Computed values

one Au adatom on the Ni(111) surface biaxially compressed by 1.5% by RPBE -> shortest adatom–Ni bond length at the saddle point of the hop with the lowest activation energy 2.51 Å, height above the topmost atom of the clean surface at the saddle point of the lowest-barrier hop 2.13 Å, QTAIM (Bader) charge at the saddle point of the lowest-barrier hop -0.25 e, adatom local spin magnetic moment, magnitude, by Hirshfeld analysis at the saddle of the minimum-barrier hop 0.06 Bohr magnetons